First-principles data

compound	system	functional	remark	result
methyl-terminated amorphous SiO2 with residual OH (2.8 Si-CH3 and 1.4 OH per nm²), a model of SiOCH	reaction O-H* + HfCpCl3 → O-Hf(C5H5)Cl2* + HCl (HfCpCl3 = trichloro(cyclopentadienyl)hafnium), 1.45 nm² surface unit cell, gas-phase pressure of 10 Pa	transition-state theory on r²SCAN+rVV10	not checked against measurements; one patch of a glass that a learned potential made; the slab may have a lower form	Arrhenius activation energy of desorption of the gaseous product (250 °C) 0.25 eV; log10 of the prefactor of desorption of the gaseous product in s⁻¹ (250 °C) 14.8; log10 of the rate constant of desorption of the gaseous product in s⁻¹ (250 °C) 12.4
amorphous Si3N4 with surface densities of 4.3 NH2 and 4.3 NH per nm²	reaction N-H* + SiH3(NSi2H6) → N-SiH2(NSi2H6)* + H2, 1.16 nm² surface unit cell, gas-phase pressure of 10 Pa	transition-state theory on HSE06-D3(BJ)//r²SCAN+rVV10	not checked against measurements; its edge-sharing tetrahedra may be unusually reactive; one patch of a glass that a learned potential made; the slab has a lower form; with estimated vibrations	Arrhenius activation energy of desorption of the gaseous product (250 °C) 0.02 eV; log10 of the rate constant of desorption of the gaseous product in s⁻¹ (250 °C) 12.5
amorphous Al2O3 with 7.2 OH per nm²	reaction C6H5S* + H2 → PhSH + H* at a full inhibitor layer of benzenethiol (bound by PhSH + OH* → C6H5S* + H2O; 2.7 per nm²), 1.11 nm² cell, gas at 10 Pa	transition-state theory on rev-vdW-DF2//r²SCAN+rVV10	r2SCAN+rVV10 missed its lab check on layers' densities and losses; one patch of a glass that a learned potential made; the reference surface relaxed to a lower form; the slab has a lower form	Arrhenius activation energy of desorption of the gaseous product (250 °C) 0.75 eV; log10 of the rate constant of desorption of the gaseous product in s⁻¹ (250 °C) 10.7
Mo (110), bare	reaction C5H7O2* + H2O → Hacac + OH* at a full inhibitor layer of acetylacetone (enol) (bound by Hacac → C5H7O2* + ½ H2; 3.3 per nm²), 1.54 nm² surface unit cell, gas-phase pressure of 10 Pa	transition-state theory on optB88-vdW//r²SCAN+rVV10	r2SCAN+rVV10 missed its lab check on layers' densities and losses; the reference surface relaxed to a lower form; with estimated vibrations	Arrhenius activation energy of desorption of the gaseous product (250 °C) 1.36 eV; log10 of the rate constant of desorption of the gaseous product in s⁻¹ (250 °C) 7.6
amorphous WO3 with 4.1 OH per nm² (a model of tungsten's native oxide)	reaction O-H* + Mo(NtBu)2(NMe2)2 → O-Mo(NtBu)2(NMe2)* + HNMe2 (Mo(NtBu)2(NMe2)2 = bis(tert-butylimido)bis(dimethylamido)molybdenum), 1.46 nm² cell, gas at 10 Pa	transition-state theory on r²SCAN+rVV10	not checked against measurements; a structure isn't fully relaxed; an upper limit; one patch of a glass that a learned potential made; other bonds change too; the product isn't quite the equation's	Arrhenius activation energy of desorption of the gaseous product (250 °C) 1.33 eV; log10 of the prefactor of desorption of the gaseous product in s⁻¹ (250 °C) 19.9; log10 of the rate constant of desorption of the gaseous product in s⁻¹ (250 °C) 7.1
amorphous TiO2 with 4.1×10¹⁴ OH/cm²	reaction O-H* + TiCl4 → O-TiCl3* + HCl, 1.46 nm² surface unit cell, gas-phase pressure of 10 Pa	transition-state theory on ωB97M-V//r²SCAN+rVV10	not checked against measurements; one patch of a glass that a learned potential made	Arrhenius activation energy of desorption of the gaseous product (250 °C) 0.39 eV; log10 of the rate constant of desorption of the gaseous product in s⁻¹ (250 °C) 11.5
amorphous HfO2 with 6.7×10¹⁴ OH/cm²	reaction C2H3O2* + H2 → AcOH + H* at a full inhibitor layer of acetic acid (bound by AcOH + OH* → C2H3O2* + H2O; 6.7 per nm²), 1.19 nm² surface unit cell, gas-phase pressure of 10 Pa	transition-state theory on r²SCAN+rVV10	this method missed its lab check on layers' densities and losses; one patch of a glass that a learned potential made; with estimated vibrations	Arrhenius activation energy of desorption of the gaseous product (250 °C) 0.60 eV; log10 of the prefactor of desorption of the gaseous product in s⁻¹ (250 °C) 16.8; log10 of the rate constant of desorption of the gaseous product in s⁻¹ (250 °C) 11.1
m-ZrO2(-111) hydroxylated with 4.5 bridging OH nm⁻²	reaction OH* + BuPO3H2 → O2P(OH)Bu* + H2O (BuPO3H2 = butylphosphonic acid), 1.33 nm² surface unit cell, gas-phase pressure of 10 Pa	transition-state theory on HSE06-D3(BJ)//r²SCAN+rVV10	not checked against measurements; an upper limit; with estimated vibrations	Arrhenius activation energy of desorption of the gaseous product (250 °C) 1.31 eV; log10 of the rate constant of desorption of the gaseous product in s⁻¹ (250 °C) 3.8
pristine TiN(100)	reaction Ru(C6H6)(chd) → Ru(chd)* + C6H6* (and then C6H6 leaves to the gas; Ru(C6H6)(chd) = (benzene)(1,3-cyclohexadiene)ruthenium), 1.16 nm² surface unit cell, gas-phase pressure of 10 Pa	transition-state theory on rev-vdW-DF2//r²SCAN+rVV10	not checked against measurements	Arrhenius activation energy of desorption of the gaseous product (250 °C) 0.63 eV; log10 of the rate constant of desorption of the gaseous product in s⁻¹ (250 °C) 9.6
amorphous Ta2O5 with 4.7×10¹⁴ OH/cm²	reaction OH* + BuPO3H2 → O2P(OH)Bu* + H2O (BuPO3H2 = butylphosphonic acid), 1.27 nm² surface unit cell, gas-phase pressure of 10 Pa	transition-state theory on r²SCAN+rVV10	not checked against measurements; one patch of a glass that a learned potential made; the slab has a lower form; with estimated vibrations	Arrhenius activation energy of desorption of the gaseous product (250 °C) 1.26 eV; log10 of the prefactor of desorption of the gaseous product in s⁻¹ (250 °C) 16.2; log10 of the rate constant of desorption of the gaseous product in s⁻¹ (250 °C) 4.1
model native oxide of Cu: Cu2O(100), bridging OH coverage 5.6 per nm²	reaction [C2H5O]* + MoCl5 → Cl* + [C2H5O]MoCl4 at a full inhibitor layer of ethanol (bound by EtOH + OH* → C2H5O* + H2O; 5.6 per nm²), less one molecule per cell,, 1.43 nm² surface unit cell, gas-phase pressure of 10 Pa	transition-state theory on r²SCAN+rVV10	not checked against measurements; in the adsorbed product the ligand only bridges to the surface; other bonds change too; with estimated vibrations	Arrhenius activation energy of desorption of the gaseous product (400 °C) 0.90 eV; log10 of the prefactor of desorption of the gaseous product in s⁻¹ (400 °C) 19.0; log10 of the rate constant of desorption of the gaseous product in s⁻¹ (400 °C) 12.2
AlN(0001) with 3/4 ML NH2 and 1/4 ML NH3 on the top-layer Al atoms	reaction Ru(tmm)(CO)3 → Ru(tmm)(CO)2* + CO (Ru(tmm)(CO)3 = tricarbonyl(trimethylenemethane)ruthenium), 1.00 nm² surface unit cell, gas-phase pressure of 10 Pa	transition-state theory on ωB97M-V//r²SCAN+rVV10	not checked against measurements; the polar slab has an unscreened field	Arrhenius activation energy of desorption of the gaseous product (250 °C) 0.09 eV; log10 of the rate constant of desorption of the gaseous product in s⁻¹ (250 °C) 12.7